Simulation summary

MACE-MPA-0+D3(BJ) (machine-learned potential) predicts that As4SSc4Zn in R3m (under uniaxial strain of -0.5% in the [11-20] direction) has a mean atomic volume of 26.7 Å³ per atom.
DFT-r2SCAN predicts that Bi2NiZr6 in P-62m has a mean atomic volume of 22.2 Å³ per atom.